1. Al$_{2}$Sn$_{2}$Sr$_{3}$ (Immm): DFT (r2SCAN) plasma frequency along the a axis 2.8 eV, Drude plasma frequency along b 2.7 eV, Drude plasma energy ħω_p in the c direction 0.91 eV
2. Ag$_{3}$NbSe$_{4}$ (P-43m): r2SCAN and r2SCAN+rVV10 largest linear electro-optic coefficient 0.44 pm/V, largest product of the cubed refractive index and the Pockels coefficient 5.74 pm/V, maximum n³r/ε with ε along the applied field 0.98 pm/V, refractive index 2.347
3. CrPS$_{4}$ (C2/m): r2SCAN+rVV10 square root of the a-axis mean-square displacement of S at 298 K 0.094 Å, √⟨u_b²⟩ of S at 298 K 0.102 Å, root-mean-square displacement of sulfur along the c axis at 298 K 0.113 Å
4. Ag2SiO3 (P212121): DFT (r2SCAN) (remark: signs depend on the cell's orientation) linear EO (Pockels) coefficient r$_{52}$ 0.32 pm/V, linear EO (Pockels) coefficient r$_{41}$ 0.12 pm/V, linear EO (Pockels) coefficient r$_{63}$ -0.01 pm/V